DFT results

When Ir<sub>5</sub>NbV<sub>2</sub> (Amm2, No. 38) is calculated with DFT-r2SCAN, the mean Nb–neighbor distance (12 nearest neighbors) is 2.729 Å.
We ran DFT-r2SCAN on TiNbTa4Ni2Al16 (Fmm2) and found that its mean Nb–neighbor distance (12 nearest neighbors) is 2.797 Å.
When TaNb2Mo3Co15Pt3 (P1) is calculated with DFT-PBEsol, the mean Nb–neighbor distance (12 nearest neighbors) is 2.600 Å.
We ran DFT-r2SCAN on Co<sub>3</sub>Ir<sub>3</sub>MoNb (Amm2, No. 38) and found that its mean Nb–neighbor distance (12 nearest neighbors) is 2.691 Å.
We ran DFT-r2SCAN on Nb<sub>3</sub>Ni<sub>12</sub>Ta (Immm, No. 71) and found that its mean Nb–neighbor distance (12 nearest neighbors) is 2.574 Å.
When Al<sub>2</sub>Co<sub>6</sub>NbRh<sub>6</sub>Ta (Imm2, No. 44) is calculated with DFT-r2SCAN, the mean Nb–neighbor distance (12 nearest neighbors) is 2.644 Å.